First-principles data

Q: What does DFT-PBEsol give for SrCaMgAsSb in Cmc21, no. 36?
A: The volume is 29 Å3/atom.

Q: What does BEEF-vdW give for ordered In0.25Ga0.75Sb0.75As0.25 in P3m1, no. 156?
A: The volume is 31 Å3/atom.

Q: What does DFT-r2SCAN give for YIn2Al in P4/mmm, no. 123 (remark: without LO-TO splitting)?
A: The top zone-centre optical mode is 226 cm^-1.

Task: estimate the r2SCAN+rVV10 result for Lu2YBiO6 in R3.
Answer: calculated energy band gap 3.5 eV